DFT results

When MgAs2O6 (P63/mcm, no. 193) is calculated with r2SCAN shifted to the HSE06 gap, the index of refraction at 589 nm for light polarized perpendicular to the c-axis is 1.86 and the real part of the refractive index for E ∥ c at 589 nm is 1.79.
When Fe3(PO4)2(OH)3 (Pbcn, no. 60) is calculated with r2SCAN+U shifted to the HSE06 gap, the refractive index n along [100] at λ = 589 nm is 1.98, the n_b(589 nm) is 1.91 and the real part of the refractive index for E ∥ c at 589 nm is 1.89.
We ran r2SCAN shifted to the HSE06 gap on LaPdSbO6 (P-31c) and found that its index of refraction at 589 nm for light polarized perpendicular to the c-axis is 2.29 and its real part of the refractive index for E ∥ c at 589 nm is 2.15.
We ran r2SCAN+rVV10 shifted to the HSE06 gap on Tl3La2USe6 (C2/m, no. 12) and found that its index of refraction at 589 nm along a principal axis tilted 27° from a is 2.51, its index of refraction at 589 nm along a principal axis tilted 27° from b is 2.64 and its refractive index at 589 nm nearly normal to the ab plane is 2.92.